DFT results

## amorphous Zn2SiO4, reaction Zn-O + CH3OH → Zn-OCH3 + H-O of one molecule with one Zn-O bond, at one 1.94 Å bond picked for a low transition state, with the attacked Zn bonded to 4 O, and the leaving O to 1 Si and 2 Zn at angles of 91° and 164° to the bond, in the product
r2SCAN+rVV10 results
remark: a learned potential made the glass; other bonds change too; the attacked bond doesn't fully break
Zn(attacked)–O(leaving) distance: 2.20 Å
interatomic distance from the attacked Zn center to the O of the reacting molecule: 2.13 Å
O(molecule)–H(transferred) distance: 1.67 Å
distance between the leaving O and the transferred H: 1.01 Å